Calculated properties

Al3Lu (space group No. 194), (0001) slab, film 9.2 angstroms in thickness; PBEsol; mean distance to the nearest neighbour 2.827 Å; distance between the film's outermost nuclei 7.033 Å; shortest distance between two atoms 2.724 Å